compound & space group & method & elastic tensor component C$_{13}$ [GPa] & elastic tensor component C$_{33}$ [GPa] & elastic tensor component C$_{44}$ [GPa] & Poisson's ratio (Voigt–Reuss–Hill average) & v$_L$ (polycrystal) [km s⁻¹] & speed of sound (shear waves, polycrystal) [km s⁻¹] \\
\hline
ordered Hg$_{0.5}$Zn$_{0.5}$S & P3m1, trigonal & DFT (PBE) & 39.35 & 114.8 & 19.30 & 0.334 & 3.837 & 1.918 \\
Mg2Zn2S3Se & P3m1 & r2SCAN meta-GGA & 40.60 & 114.9 & 21.41 & 0.326 & 5.432 & 2.762 \\